Calculated properties

PBEsol + Landauer transport gives Sn in the Σ11 (113) symmetric grain boundary with a [1-10] tilt axis in bcc Mo (substituting for Mo, 3.04 solute atoms per nm²) (remark: the same calculation in r2SCAN missed its lab check on pure metals' clean boundaries; may not be converged) an impurity-induced excess boundary resistance (resistance × area) of 0.135 fΩ m², an ASR (area-specific resistance) of 0.951 fΩ m², an average probability of electron reflection of 54.5 % and a ballistic Landauer conductance per unit area of 0.5726 ×10¹⁵ S/m².
LAK + Landauer transport gives substitutional Sn on the Ni site of the Σ9(221)[1-10] symmetric tilt grain boundary in CsCl-type NiAl (1.35 solute atoms per nm²) (remark: the same calculation in r2SCAN missed its lab check on pure metals' clean boundaries; a lower structure may exist; may not be converged) an impurity-induced excess boundary resistance (resistance × area) of -0.010 fΩ m², an ASR (area-specific resistance) of 1.17 fΩ m², an average probability of electron reflection of 55.3 % and a ballistic Landauer conductance per unit area of 0.4736 ×10¹⁵ S/m².
LDA + Landauer transport predicts that Co at the Σ9 (221)[1-10] symmetric tilt grain boundary in fcc Rh (substituting for Rh, 2.31 solute atoms per nm²) (remark: the same calculation in r2SCAN missed its lab check on pure metals' clean boundaries; the functionals differ widely on the added resistance; what a magnetic solute adds depends strongly on the functional; may not be converged) has an impurity-induced excess boundary resistance (resistance × area) of 0.002 fΩ m², an ASR (area-specific resistance) of 0.408 fΩ m², an average probability of electron reflection of 47.8 % and a ballistic Landauer conductance per unit area of 1.172 ×10¹⁵ S/m².
LDA + Landauer transport gives (101)-twinned MnP-type NiSi with Si replaced by Co at the twin boundary (1.98 solute atoms per nm²) (remark: the same calculation in r2SCAN missed its lab check on pure metals' clean boundaries; a lower structure may exist; what a magnetic solute adds depends strongly on the functional; may not be converged) an impurity-induced excess boundary resistance (resistance × area) of 1.14 fΩ m², an ASR (area-specific resistance) of 2.72 fΩ m², an average probability of electron reflection of 63.3 % and a ballistic Landauer conductance per unit area of 0.2326 ×10¹⁵ S/m².